{"formula": "4H-SiC", "case": "complex of a boron atom occupying a carbon lattice site and antisite silicon on the carbon sublattice (B_C–Si_C), 4H polytype, charge 0, spin 1/2, on the quasi-cubic site of C and the quasi-cubic site of C, about C1 symmetry, nucleus: Si with 3 C at 1.88 to 1.89 Å and 1 B at 1.98 Å, 1.98 Å from the atom with the most spin", "xc": "DD-PBE0 on HSE06 geometries", "remark": "the isotropic part lacks core polarization", "²⁹Si a_iso [MHz]": -74.2, "anisotropic part b of the silicon-29 hyperfine interaction (where A∥ = a + 2b) [MHz]": -15.1}